Calculated properties

* h-boron nitride in P6₃/mmc, O–H complex (O_N–Hᵢ), at the measured lattice, charge 0, atom: N with 3 B at 1.42 to 1.49 Å, 2.3 Å from the defect: r2SCAN QTAIM atomic charge of N in the ground state -2.21 e, N Bader charge variation ΔQ with respect to the perfect lattice 0.01 e
* α-quartz SiO₂(10-10) with a vicinal silanol density of 7.6 nm⁻², etch step (*O)3Si(OH) + HF(g) + NH3(g) → (*O)3SiF + H2O(g) + NH3(g) (HF replacing OH, with NH3 as the proton's relay), 1.31 nm² slab model: HSE06-D3(BJ)//r2SCAN+rVV10 with a ωB97M-V cluster correction (remark: not checked against measurements; a proton is already shared or passed in the adsorbed state) E_coads (both molecules before reaction, negative when bound) -1.62 eV
* the reaction SiH(CH3)3* → SiH(CH3)2* + CH3* on Mo(110) precovered with 10.7 F per nm², 1.12 nm² cell: RPBE//rev-vdW-DF2 (remark: the layer has a lower arrangement that the search missed; the layer rearranges into a higher form than its reference, and a lower one may exist; only an estimate, as no saddle converged; the clean surface's value is doubtful) change in transition-state energy from the clean surface, with both energies relative to the gas 0.13 eV
* bare (110)-oriented niobium surface, ordered monolayer of the thiol C6H6S (R-SH → RS* + ½ H2, R = phenyl), surface density 5.21 molecules per nm², 2 in each cell: optB88-vdW on rev-vdW-DF2 geometries (remark: not checked against measurements; noisy by about 0.05 eV) work function of the bare surface 4.71 eV
* NH₂/NH-terminated a-Si₃N₄ (4.3 NH₂ nm⁻², 4.3 NH nm⁻²), etch step (*N)2SiF2 + HF(g) + HF(g) → (*N)SiF3 + *NH + HF(g) (HF breaking the Si-N back bond, with a second HF as the proton's relay; once the site has reacted with 1 HF), at the Si atom initially bonded to two F (1.59, 1.61 Å) and two N (1.73, 1.75 Å), 1.73 Å bond cleaved, 1.16 nm² surface cell: r2SCAN+rVV10 (remark: not checked against measurements; a better way to the gas may need less; its edge-sharing tetrahedra may be unusually reactive; one patch of a glass that a learned potential made; one site of one small amorphous model; the surface is metastable, as it has a lower form) E_des of the gaseous product 0.79 eV
* heavily Be-doped Si₃Ge (P-4m2) with 6.25% substitution on the Ge sublattice (7.5×10²⁰ cm⁻³), chemically ordered alloy, periodic neutral impurities, r2SCAN lattice of the undoped host, spin-orbit coupling neglected: TASK on r2SCAN geometries (remark: the same calculation in HSE06 missed its lab check) computed band gap change of the undoped host at the same hole concentration in a jellium background 0.034 eV, hole effective mass from the plasma frequency (undoped host in jellium, same p) 0.346 m_e, unscreened ħω_p (undoped host, same hole concentration in jellium) 2.45 eV
* amorphous SiO₂ sandwiched between TaN(001) electrodes with 4.0 additional O atoms/nm², Si atom (bonded to 3 O at 1.63 to 1.65 Å and 1 Si at 2.41 Å; 1.5 Å from the defect's centre; 3.0 Å into the amorphous SiO2 from the electrode's outer plane) at an O vacancy (3.9 Å into the amorphous SiO2 from the electrode's outer plane) in a stack: r2SCAN (remark: one small model of the interface) topological (Bader) charge of Si in the ground state 2.62 e, increase in electron population on the core-hole atom from states within about 1 eV of the Fermi energy 0.00
* oxygen vacancy near the Al₂SiO₅/GaN(0001) interface, 0.8 Å into the amorphous Al2SiO5 from interface 1, the Ga face, (0001), of GaN against Al2SiO5, total charge +2, reaction: H in the O vacancy + H on a nearby anion → the vacancy + H2: r2SCAN (remark: one path at one site in one model; the reactants have a lower arrangement; not checked against measurements) activation barrier in the forward direction 1.28 eV, reaction energy 0.93 eV
* m-hafnium(IV) oxide, Mg–Sc complex (Mg_Hf–Sc_Hf), spin-1/2 center with charge 0 and roughly C1 symmetry: PBEsol on HSE06 geometries total hafnium spin population -0.01 electrons, total magnesium spin population 0.00 electrons, total oxygen spin population 1.01 electrons, total scandium spin population 0.00 electrons
* Rh(111) with no preadsorbed species, band of the in-plane vibration of H bonded to three Rh (the higher in wavenumber of 2 such; one mode per cell) at the reacting site before the step OMe* + H* → MeOH (earlier: MeOH dissociates at a bond to H), A_cell = 1.0 nm²: r2SCAN+rVV10 (remark: not checked against measurements) integrated IR absorption intensity per cell, polarised along the surface normal 0.1 km/mol
* wurtzite ZnO with Sn on 2.08% of the cation sites and compensating vacancies on 2.08% of the cation sites, stress-free, one quasi-random Zn46SnO48 cell: PBEsol (remark: the same calculation in r2SCAN+rVV10 missed its lab check; the gap is narrow, which makes responses unsure) ordinary component of the high-frequency dielectric tensor, E ⊥ c 5.47, optical dielectric constant along the c-axis 5.38
* cubic ZnS (F-43m) with Cl on 3.12% of the S sites (8.0×10²⁰ cm⁻³), periodic array of neutral dopants, at the undoped r2SCAN lattice, no spin-orbit coupling: TASK on r2SCAN geometries (remark: not checked against measurements; the sampled k-points may miss some valleys) E_F − E_C (undoped host with the same number of electrons in jellium) 0.868 eV
* amorphous In-Zn oxide (In:Zn = 5:1), O atom (neighbours In at 2.09 Å (which has 5 O), In at 2.12 Å (6 O), In at 2.20 Å (5 O), In at 2.39 Å (5 O); 2.7 Å from the defect) at interstitial H (charge -1; as H on metal; nearest metals In at 1.8 Å, In at 2.3 Å, In at 2.4 Å, In at 3.6 Å and In at 3.7 Å): LAK on r2SCAN geometries (remark: such values missed their lab check; a learned potential made the glass; usually not the lowest form at this charge; includes a lasting rearrangement of the glass) ¹⁷O quadrupole coupling constant (C_Q) -1.49 MHz, quadrupole asymmetry parameter η 0.62
* hafnium zirconate (HfZrO₄) in Pc, F–La complex (F_O–La_Hf), polar orthorhombic phase, Hf and Zr in alternate (001) planes, charge -1, spin 1/2, on the O site with 1 Hf and 2 Zr at a mean 2.11 Å, about C1 symmetry, nucleus: Zr with 7 O at 2.07 to 2.21 Å, 3.31 Å from the atom with the most spin: PBEsol on HSE06 geometries (remark: not checked against measurements) quadrupolar coupling constant of ⁹¹Zr 14.1 MHz
* niobium adatom on copper (100): r2SCAN+rVV10 nearest-neighbor Cu distance at the lowest-energy site 2.52 Å, vertical adatom height in the most favourable adsorption site, referenced to the clean surface's outermost atom 1.75 Å, Bader charge in the ground-state adsorption site 0.66 e, Hirshfeld spin moment (absolute value) of the adsorbed atom at its global-minimum adsorption site 2.40 μ_B
* O vacancy near the interface of SiO₂ on Si₀.₂₅Ge₀.₇₅(001) at its own lattice constant, 0.1 Å into the Si0.25Ge0.75 from interface 1, total charge 0, reaction: Si-Si + H2 → Si-H + H-Si: r2SCAN+rVV10 (remark: one path at one site in one model; may include a change elsewhere in the stack; not checked against measurements) transition-state energy relative to the isolated neutral site and gas-phase H₂ 2.22 eV, energy of the final state with respect to the neutral site plus free H₂ 0.25 eV
* Ir(111) surface with a (2×2) overlayer of O in fcc hollows at 0.25 ML coverage, band of the bend of IrH bonded to 9 Ir (the lower in wavenumber of 2 such; one mode per cell) at the reacting site after the step Pt(MeCp)Me3 → C9H15Pt* + H* (Pt(MeCp)Me3 dissociates at a C-H bond of the ring's methyl), A_cell = 1.0 nm²: rev-vdW-DF2 (remark: not checked against measurements; the product may have lower forms) integrated IR absorption intensity per cell, polarised along the surface normal 0.0 km/mol
* cleavage of SiH₂I₂* into SiH₂I* and I* on CoSi(100) with Co/Si termination and 1.9 preadsorbed Cp per nm², lateral cell area: 1.56 nm²: harmonic transition-state theory on RPBE//rev-vdW-DF2 (remark: the barrier may be too high, as the path starts above the reactants' lowest state) log10 k_b (s⁻¹ per site, unit coverages) at 300 °C 3.3, log10 of the reactive sticking probability at 300 °C, assuming no blocking by the layer -1.1
* TiSi2 in Fddd, dissolved Re, rich limits set by the pure elements or spontaneous vacancies, ignoring other compounds: RPBE on r2SCAN geometries (remark: not checked against measurements) equilibrium activation energy for diffusion by the interstitial mechanism, relative to its most stable site (Ti-rich limit) 3.22 eV, equilibrium activation energy for diffusion by the interstitial mechanism, relative to its most stable site (Si-rich limit) 4.76 eV
* the reaction W(C6H6)2* → W(cyclo[CCHCHCHCHCH])(C6H6)* + H* on W(110): harmonic transition-state theory on r2SCAN+rVV10//rev-vdW-DF2 (remark: the same calculation in rev-vdW-DF2 missed its lab check on barriers; an adsorbate's ring lies on the surface, and has nearly left its metal) log10 k_b (s⁻¹ per site, unit coverages) at 300 °C -36.1
* C-type yttrium sesquioxide, H–O complex (Hᵢ–Oᵢ), charge -1, C1 symmetry, local vibrational mode: the highest of 5, mainly a stretch of O-H: RPBE at r2SCAN's lattice (remark: rough, as the stretch pulls hard on its neighbours) mode frequency (harmonic) 2600 cm⁻¹
* ZrSiO4 in I41/amd, F on O's site next to a vacancy of O, charge 0, spin 1/2, about Cs symmetry, nucleus: Zr with 7 O at 2.10 to 2.29 Å, 3.01 Å from the atom with the most spin: HSE06 (remark: hardly checked against measurements for such a metal; this charge is never the stable one; the orbital term is left out, and may be large; the isotropic part lacks core polarization) ⁹¹Zr anisotropic hyperfine coupling constant b (A∥ = a + 2b) -3.61 MHz
* gas-phase dissociation MoOCl(OiPr) → MoCl(OiPr) + O: CCSD(T)//ωB97X-D3(BJ) (remark: not checked against measurements; some of this molecule's thresholds have a large triples correction) 0 K bond dissociation energy 6.87 eV
* cubic ruthenium monoaluminide (RuAl) in Pm-3m, free-standing (110) nanofilm (thickness 4.01 nm), 19-layer slab: r2SCAN (remark: this method missed its lab check on elements' work functions) workfunction ϕ 4.78 eV